Formula	Symmetry	Case	Functional	Remark	Result
CdPbSeTe	R3m	-	WC	doubtful: it includes the strain energy of another functional's geometry	ΔE_f -0.39 eV per atom
Ga2AlAs3	Imm2	-1.5% biaxial strain in the (001) plane	DFT-r2SCAN	-	energy difference ΔE with respect to the unstrained lattice 4.069 meV/atom; average in-plane stress (σ_xx + σ_yy)/2 (tensile > 0) -1.942 GPa
wurtzite ZnSe	P63mc	+1% biaxial strain in the (0001) plane	Stillinger-Weber (force field)	-	energy difference ΔE with respect to the unstrained lattice 1.592 meV/atom; average in-plane stress (σ_xx + σ_yy)/2 (tensile > 0) 1.140 GPa
CuAgCl2	P3m1	biaxially strained by +3.6% in the (0001) plane, cell otherwise fixed	DFT-PBE	doubtful: the gap is so narrow that the bands may be inverted	directionally averaged hole effective mass (harmonic mean) 0.889 m_0
CdHgAsCl	P3m1	at 0.5 GPa	DFT (LDA)	-	density of states N(E) averaged over approximately E_F ± 0.2 eV 0.179 states/eV per atom
ordered In0.5Al1.5O3	R3	-	DFT (LDA)	-	directionally averaged hole effective mass (harmonic mean) 2.147 m_0
ordered Ta0.5Nb0.5C	P-3m1	-	SevenNet-l3i5 (machine-learned potential)	-	bulk modulus K 269 GPa
ordered SnS0.5Se1.5	P3m1	-	PBE+D3(BJ)	-	density of states N(E) averaged over approximately E_F ± 0.2 eV 0.413 states/eV per atom
ScYN2	P4/mmm	-	DFT-PBE	-	average volume per atom 13.2 Å³/atom
Hf2VTiO8	Pmm2	-	DFT-PBEsol	-	ΔE_f -3.01 eV per atom
Cs2AgBiBr6	Fm-3m	-	DFT-PBEsol	-	directionally averaged hole effective mass (harmonic mean) 0.347 m_0
MoTaN2	P-3m1	-	DFT-r2SCAN	-	density of states N(E) averaged over approximately E_F ± 0.2 eV 0.381 states/eV per atom
ordered InAl0.5Ga0.5O3	R3	under biaxial strain of -2% in the (0001) plane	HSE06@PBE	-	computed E_g (direct) 3.690 eV
Si2GeN4	P21/m	+1% uniaxial deformation along [100]	DFT (LDA)	-	directionally averaged hole effective mass (harmonic mean) 1.145 m_0; energy difference ΔE with respect to the unstrained lattice 0.871 meV/atom; uniaxial stress (+ tensile, − compressive) 2.673 GPa
Ru3NbO8	Cmmm	under biaxial strain of -1% in the (100) plane	DFT-PBE	-	density of states N(E) averaged over approximately E_F ± 0.4 eV 0.538 states/eV per atom; energy difference ΔE with respect to the unstrained lattice 3.923 meV/atom; average in-plane stress (σ_xx + σ_yy)/2 (tensile > 0) -5.791 GPa
PbHgMo4	C2/m	at 12 gigapascals	DFT-PBE	-	computed band gap E_g 0.00 eV